We ran HSE06 hybrid DFT on tetragonal LaVO4 (space group I41/amd) (+2.25% biaxial strain in the (001) plane, other dimensions held) and found that its mean nearest-neighbor separation is 1.848 Å, its minimum first-shell distance around La is 2.540 Å and its longest La–neighbour distance in the first coordination sphere is 2.553 Å.

We ran DFT (PBEsol) on VFePd4 intermetallic (space group Cmmm) (on the lattice of NbFePd4) (remark: doubtful) and found that its mean nearest-neighbor separation is 2.648 Å and its average distance from the V site to its 12 nearest neighbors is 2.680 Å.

When NbMoAs4 (space group P2/m) (+0.75% shear strain between [010] and [001]) is calculated with r2SCAN meta-GGA, the mean nearest-neighbor separation is 2.578 Å, the minimum first-shell distance around Nb is 2.633 Å and the longest Nb–neighbour distance in the first coordination sphere is 3.376 Å.

We ran r2SCAN meta-GGA on HfPdNiAl intermetallic (space group F-43m) (on the lattice of HfPdAuAl) and found that its mean nearest-neighbor separation is 2.805 Å and its average distance from the Ni site to its 8 nearest neighbors is 2.805 Å.

We ran DFT (PBEsol) on NiTi (space group P31m) (+2% uniaxial strain along [0001], other dimensions held) and found that its mean nearest-neighbor separation is 2.461 Å, its minimum first-shell distance around Ni is 2.406 Å and its longest Ni–neighbour distance in the first coordination sphere is 2.986 Å.

When VAu2 (space group Cmcm) is calculated with DFT (PBEsol) (remark: doubtful: the cell's symmetry or starting geometry may have kept it from a lower structure), the mean nearest-neighbor separation is 2.748 Å, the minimum first-shell distance around V is 2.754 Å and the longest V–neighbour distance in the first coordination sphere is 2.836 Å.

We ran r2SCAN meta-GGA on Ba2AgLiTe2F2 (space group P-4m2) (+6.75% shear strain between [001] and [100]) and found that its mean nearest-neighbor separation is 2.715 Å, its minimum first-shell distance around Te is 2.767 Å and its longest Te–neighbour distance in the first coordination sphere is 2.924 Å.

When BrI (space group Cmcm) (-3% biaxial strain in the (001) plane, other dimensions held) is calculated with HSE06+D3, the mean nearest-neighbor separation is 2.710 Å, the minimum first-shell distance around Br is 2.710 Å and the longest Br–neighbour distance in the first coordination sphere is 2.710 Å.

When Hf2ZrSnTe6S2 (space group P2/m) (on the lattice of Hf2TiSnTe6S2) is calculated with r2SCAN+rVV10, the mean nearest-neighbor separation is 2.710 Å and the average distance from the Zr site to its 6 nearest neighbors is 2.684 Å.

We ran r2SCAN meta-GGA on InGaP2 (space group P3m1) (-4.5% biaxial strain in the (0001) plane, other dimensions held) and found that its mean nearest-neighbor separation is 2.361 Å, its minimum first-shell distance around Ga is 2.310 Å and its longest Ga–neighbour distance in the first coordination sphere is 2.338 Å.

We ran r2SCAN meta-GGA on Cr3Sn intermetallic (space group Pm-3n) (on the lattice of Mo3Sn) and found that its mean nearest-neighbor separation is 2.624 Å and its average distance from the Cr site to its 14 nearest neighbors is 2.963 Å.

When Li2PbMnCl6 (lithium lead manganese chloride) (space group P-1) (spins 120° spiral) is calculated with DFT (PBEsol), the mean nearest-neighbor separation is 2.513 Å.

We ran HSE06 hybrid DFT on PbHfS3 (lead hafnium sulfide) (space group R-3) (+0.75% shear strain between [11-20] and [0001]) and found that its mean nearest-neighbor separation is 2.578 Å, its minimum first-shell distance around S is 2.512 Å and its longest S–neighbour distance in the first coordination sphere is 2.572 Å.

We ran r2SCAN meta-GGA on SrLaPt2P2 (strontium lanthanum platinum phosphide) (space group P-3m1) (+2% biaxial strain in the (0001) plane, other dimensions held) and found that its mean nearest-neighbor separation is 2.724 Å, its minimum first-shell distance around Sr is 3.315 Å and its longest Sr–neighbour distance in the first coordination sphere is 3.326 Å.

When Cu2MoBr6 (space group R-3) (on the lattice of Cu2MoCl6) is calculated with r2SCAN+rVV10, the mean nearest-neighbor separation is 2.316 Å and the average distance from the Br site to its 2 nearest neighbors is 2.398 Å.

We ran r2SCAN meta-GGA on La2ScTe (lanthanum scandium telluride) (space group Cmme) (on the lattice of La2BiTe) and found that its mean nearest-neighbor separation is 3.163 Å and its average distance from the Sc site to its 6 nearest neighbors is 3.352 Å.

We ran r2SCAN meta-GGA on B2 PdIn (+3.6% biaxial strain in the (110) plane, other dimensions held) and found that its mean nearest-neighbor separation is 2.868 Å, its minimum first-shell distance around In is 2.868 Å and its longest In–neighbour distance in the first coordination sphere is 2.935 Å.

When Te2I (space group C2/m) (+6.75% shear strain between [001] and [010]) is calculated with HSE06+D3, the mean nearest-neighbor separation is 2.917 Å, the minimum first-shell distance around Te is 2.801 Å and the longest Te–neighbour distance in the first coordination sphere is 3.073 Å.

When ZrTaMo4 (space group Cmmm) (+3.6% shear strain between [010] and [001]) is calculated with r2SCAN meta-GGA, the mean nearest-neighbor separation is 2.708 Å, the minimum first-shell distance around Ta is 2.802 Å and the longest Ta–neighbour distance in the first coordination sphere is 3.210 Å.

We ran r2SCAN meta-GGA on zincblende CoN (+2% biaxial strain in the (110) plane, other dimensions held) and found that its mean nearest-neighbor separation is 1.845 Å, its minimum first-shell distance around N is 1.845 Å and its longest N–neighbour distance in the first coordination sphere is 1.858 Å.

When KAlSe2 (space group C2/c) (on the lattice of KFeSe2) is calculated with DFT (PBEsol), the mean nearest-neighbor separation is 2.584 Å and the average distance from the Al site to its 4 nearest neighbors is 2.367 Å.

We ran r2SCAN meta-GGA on CoIn2Si2 (cobalt indium silicide) (space group C2/m) (on the lattice of CoAl2Si2) and found that its mean nearest-neighbor separation is 2.362 Å and its mean radius of the first coordination shell around the indium site is 2.752 Å.

When Sn3Ge7Si2 (space group Cm) (+2% biaxial strain in the (010) plane, other dimensions held) is calculated with r2SCAN meta-GGA, the mean nearest-neighbor separation is 2.522 Å, the minimum first-shell distance around Ge is 2.439 Å and the longest Ge–neighbour distance in the first coordination sphere is 2.703 Å.

When Zr2Ti4GeAs2 (space group Amm2) (+3% biaxial strain in the (001) plane, other dimensions held) is calculated with r2SCAN meta-GGA, the mean nearest-neighbor separation is 2.700 Å, the minimum first-shell distance around Ge is 2.558 Å and the longest Ge–neighbour distance in the first coordination sphere is 3.056 Å.